When a defect pair of a N self-interstitial and a Sc dopant on a Ga site (N$_\text{i}$–Sc$_\text{Ga}$) in hexagonal gallium nitride (charge +1, spin 1, about Cs symmetry, nucleus: Ga with 4 N at 1.95 to 1.96 Å, 3.62 Å from the atom with the most spin) is calculated with DFT-HSE06 (remark: the isotropic part lacks core polarization), the ⁶⁹Ga isotropic hyperfine coupling is -5.83 MHz and the dipolar hyperfine coupling T(⁶⁹Ga) (A∥ = A$_{iso}$ + 2T) is 0.44 MHz.